Simulation summary

crystal	symmetry	functional	net magnetic moment μ [μ_B/atom]
Al3ZnRh3Ru	R-3m, rhombohedral	DFT (r2SCAN)	0.00
MoWO5Cl2	P-1, triclinic	r2SCAN+rVV10	0.00